Computed values

With PBE, we obtain for Ti2AlB6 [P6/mmm] a formation energy from the elements of -0.69 eV atom⁻¹.